With r2SCAN, we obtain for yttrium francisite (YCu3O2(SeO3)2Cl) an electron density of states mass of 2.9 m_e, an effective density of conduction states at 300 K of 1.2e+20 per cm³, a distance to the next conduction band of its spin of 0.00 eV, a distance to the conduction bottom of the other spin of 1.63 eV, a hole mass of 2.1 m_e and a hole density of states mass of 1.7 m_e.